Simulation summary

## Ca2LaCu2Zn2Si4 (space group Immm)
r2SCAN results
C44: 42.3 GPa
C55: 62.9 GPa
C66: 47.0 GPa

## Sr2Pb2CuFeO6 (space group Pnc2)
r2SCAN results
antiferromagnetic ordering temperature: 364 K
magnetic ordering temperature in the mean-field approximation: 760 K
paramagnetic Curie–Weiss temperature: -696 K
magnon band width: 85 meV
maximum magnon propagation speed: 37 km s⁻¹
minimum spin-wave velocity: 7.9 km s⁻¹

## PdCu2Zn5 (space group I4/mmm)
r2SCAN results
ε2^inter(3 eV): 9.2
ε2^inter(5 eV): 6.7

## Y4PtZn3 (space group P4/mmm)
r2SCAN results
C11: 118 GPa
C12: 60.4 GPa
C13: 54.0 GPa
C33: 103 GPa
C44: 45.4 GPa
C66: 47.7 GPa

## ordered Sr0.25Ca0.75TiO3 (space group Pm)
r2SCAN results
number of electrons in occupied 3d states per Ti atom: 2.0
Ti 3d-band center vs. VBM (occupied states): -3.08 eV
number of electrons in occupied 2p states per O atom: 5.1
O 2p-band center vs. VBM (occupied states): -2.03 eV

## Hf3Rh4Ge2Si2 (space group Immm)
r2SCAN results
bandgap calculated with spin–orbit coupling (SOC): 0.00 eV

## Ca12Be17O29 (space group F-43m)
r2SCAN results
conduction-band density-of-states effective mass: 0.86 m_e
effective conduction band density of states (300 K): 2e+19 per cm³
ΔE to next CB: 1.71 eV
hole eff. mass: 1.2 m_e
density-of-states mass md* for holes: 1.2 m_e
300 K effective density of valence-band states NV: 3.2e+19 per cm³

## RbCu2CrS4 (space group Ama2)
r2SCAN results
Bader partial charge averaged over Rb sites: 0.86 e
Bader partial charge averaged over Cu sites: 0.56 e
Bader partial charge averaged over Cr sites: 1.29 e
Bader partial charge averaged over S sites: -0.82 e

## Hf4GaN2 (space group Cmcm)
r2SCAN results
magnitude of e²qQ/h at the N site: 0.650 MHz
highest N NQR frequency: 0.614 MHz

## Mn2GaCr3S8 (space group R-3m)
r2SCAN results
bulk/shear modulus ratio: 2.34
longitudinal sound velocity: 6.04 km s⁻¹
transverse elastic wave velocity vt: 3.15 km s⁻¹
Debye velocity: 3.53 km s⁻¹
Debye temperature (ΘD): 396 K
minimum lattice thermal conductivity: 0.98 W m-1 K-1

## YCl2F (space group Immm)
r²SCAN+rVV10 results
effective mass of electrons: 0.84 m_e

## Sr6Au2S (space group Pnnm)
r2SCAN results
unscreened plasma frequency: 1.78 eV
rms electron group velocity at EF: 3.05 ×10⁵ m/s
ρλ: 50.6 ×10⁻¹⁶ Ω m²
smallest intraband plasma frequency: 1.67 eV
ωp,max: 1.93 eV
product of bulk resistivity and mean free path (ρ0λ) along the optimal axis: 45.3 ×10⁻¹⁶ Ω m²